Simulation summary

According to r2SCAN+D3(BJ)-ATM, Zr substituting for In in CuInTe2 in I-42d (1 in 10) has a ΔE_sub of 0.0 eV.